Task: estimate the collision-limit rate theory on ωB97M-V//ωB97X-D3(BJ) result for HfH3Cl + H2 → HfH4 + HCl (gas-phase protonolysis) (remark: this method missed its lab check on rates; no saddle was found, and the real rate may be far lower).
Answer: log10 of an upper limit on the reaction probability per collision at 100 °C in the high-pressure limit -29.5, log10 of an upper limit on the reaction probability per collision at 200 °C in the high-pressure limit -23.4, log10 of an upper limit on the reaction probability per collision at 300 °C in the high-pressure limit -19.4 and log10 of an upper limit on the reaction probability per collision at 400 °C in the high-pressure limit -16.5

Task: estimate the collision-limit rate theory on ωB97M-V//ωB97X-D3(BJ) result for Hf(NH2)3I + NH3 → Hf(NH2)4 + HI (gas-phase protonolysis) (remark: this method missed its lab check on rates; no saddle was found, and the real rate may be far lower).
Answer: log10 of an upper limit on the reaction probability per collision at 100 °C in the high-pressure limit -13.4, log10 of an upper limit on the reaction probability per collision at 200 °C in the high-pressure limit -10.5, log10 of an upper limit on the reaction probability per collision at 300 °C in the high-pressure limit -8.6 and log10 of an upper limit on the reaction probability per collision at 400 °C in the high-pressure limit -7.2